Computed values

When Cd2MnI5Cl (Cm) (uniaxial strain ∥ [100]: -1.5%) is calculated with r²SCAN+rVV10, the lowest zone-center optical phonon frequency (negative if imaginary) is 38.29 cm-1.

We ran r2SCAN on SnSe2 (Pa-3) and found that its lowest zone-center optical phonon frequency (negative if imaginary) is -41.70 cm-1.

When Rh2In3 (P-3m1) is calculated with HSE06, the lowest zone-center optical phonon frequency (negative if imaginary) is 106.2 cm-1.

We ran MACE-MPA-0 (machine-learned potential) on Mg4Au4GaSn3 (P-43m) (on the lattice of Mg4Au4Al3Ga) and found that its lowest zone-center optical phonon frequency (negative if imaginary) is 61.43 cm-1.

When LaSe2 (Immm) is calculated with r²SCAN+D3(BJ)-ATM, the lowest zone-center optical phonon frequency (negative if imaginary) is 26.77 cm-1, the average high-frequency dielectric constant is 6.644 and the directionally averaged long-wavelength refractive index is 2.578.

We ran PET-OMat-S (machine-learned potential) on Pd4GeSi (P4mm) and found that its lowest zone-center optical phonon frequency (negative if imaginary) is 65.20 cm-1.

We ran r2SCAN on CoCuAl2 (Imm2) and found that its lowest zone-center optical phonon frequency (negative if imaginary) is 153.9 cm-1.

We ran PBEsol on AgMg2GaSe4 (I-42m) and found that its lowest zone-center optical phonon frequency (negative if imaginary) is 42.38 cm-1, its average high-frequency dielectric constant is 6.529 and its directionally averaged long-wavelength refractive index is 2.555.

When NbW2Mo3 (Amm2) is calculated with PET-OMAD-S (machine-learned potential), the lowest zone-center optical phonon frequency (negative if imaginary) is 121.3 cm-1.

We ran r2SCAN on CaAgMgSi2 (I-4m2) (lattice parameters set to CaAgZnSi2 values) and found that its lowest zone-center optical phonon frequency (negative if imaginary) is 122.1 cm-1.

We ran r2SCAN on CaAgAsO4 (Cmcm) and found that its lowest zone-center optical phonon frequency (negative if imaginary) is 36.91 cm-1.

We ran PET-OMat-S (machine-learned potential) on SrAs2 (P2_1/m) and found that its lowest zone-center optical phonon frequency (negative if imaginary) is 60.08 cm-1.

We ran r2SCAN on BeZn3O4 (I-42m) (at 7.5 GPa) and found that its lowest zone-center optical phonon frequency (negative if imaginary) is 139.7 cm-1.

When Ti2S2SeTe (P3m1) is calculated with r²SCAN+rVV10, the lowest zone-center optical phonon frequency (negative if imaginary) is 27.33 cm-1.

We ran LDA on Rb2In2PbSn (P4mm) and found that its lowest zone-center optical phonon frequency (negative if imaginary) is 30.20 cm-1.

When LaRu2Ga2B (P4/mmm) is calculated with PBEsol, the lowest zone-center optical phonon frequency (negative if imaginary) is 91.28 cm-1, the ab-plane electron-phonon resistivity at 300 K is 25.62 uOhm cm, the ρph(300 K) along c is 22.12 uOhm cm, the dimensionless electron–phonon coupling λel-ph is 0.156 and the electron mean free path at 300 K is 12.62 nm.

We ran PET-OMAD-S (machine-learned potential) on Na2HgSiS4 (I-42m) and found that its lowest zone-center optical phonon frequency (negative if imaginary) is 34.68 cm-1.

When VZrPtS6 (P3m1) is calculated with rVV10, the lowest zone-center optical phonon frequency (negative if imaginary) is -127.1 cm-1.

We ran r2SCAN on Ba2Y2LiAg3 (I4mm) (-1.5% strain along the [001] axis, no transverse cell relaxation) and found that its lowest zone-center optical phonon frequency (negative if imaginary) is 46.61 cm-1.

We ran PET-MAD-S 1.6 (machine-learned potential) on In2Ga3P2As3 (Imm2) (biaxially strained by -2% in the (001) plane) and found that its lowest zone-center optical phonon frequency (negative if imaginary) is 49.84 cm-1.

We ran PBEsol on B2NP (P-4m2) (+3% (110) biaxial strain, out-of-plane dimension fixed) and found that its lowest zone-center optical phonon frequency (negative if imaginary) is 245.5 cm-1.

When Na3BiS4 (I-42m) (lattice parameters set to Ag3BiS4 values) is calculated with PET-OMAD-S (machine-learned potential), the lowest zone-center optical phonon frequency (negative if imaginary) is -61.85 cm-1.

We ran MEAM (force field) on Fe4Al3 (I4/mmm) (+4.5% uniaxial strain along [001]) and found that its lowest zone-center optical phonon frequency (negative if imaginary) is 97.04 cm-1.

When SrMgSn3 (I-4m2) is calculated with HSE06, the lowest zone-center optical phonon frequency (negative if imaginary) is 42.63 cm-1.

We ran r2SCAN on Zr4GeSi (I422) (biaxially strained by -4.5% in the (100) plane) and found that its lowest zone-center optical phonon frequency (negative if imaginary) is 133.1 cm-1.

We ran rVV10 on MoBr6 (R-3) (at 8 GPa) and found that its lowest zone-center optical phonon frequency (negative if imaginary) is 73.59 cm-1.

When CIN (R3m) (at 3 GPa) is calculated with vdW-DF2, the lowest zone-center optical phonon frequency (negative if imaginary) is 159.2 cm-1.

We ran PBEsol on Ag5BrI4 (I4/mmm) and found that its lowest zone-center optical phonon frequency (negative if imaginary) is 16.98 cm-1, its average high-frequency dielectric constant is 7.906 and its directionally averaged long-wavelength refractive index is 2.812.

When Pt4AgTiCu4 (Pmmm) (biaxially strained by -3% in the (100) plane) is calculated with CHGNet 0.3.0 (machine-learned potential), the lowest zone-center optical phonon frequency (negative if imaginary) is -37.28 cm-1.

We ran r2SCAN on YBaCuFeO5 (P4mm) (+2% strain along the [001] axis, no transverse cell relaxation) (remark: not the ground state) and found that its lowest zone-center optical phonon frequency (negative if imaginary) is 86.48 cm-1.

When CsAcTeSe (R3m) is calculated with r2SCAN, the lowest zone-center optical phonon frequency (negative if imaginary) is 45.88 cm-1, the average high-frequency dielectric constant is 4.775, the directionally averaged long-wavelength refractive index is 2.185 and the signed birefringence (nε − nω) is -0.179.

When K2SrSnTe4 (I-42m) (uniaxial strain ∥ [100]: +1.5%) is calculated with r2SCAN, the lowest zone-center optical phonon frequency (negative if imaginary) is 48.65 cm-1, the average high-frequency dielectric constant is 5.857 and the directionally averaged long-wavelength refractive index is 2.420.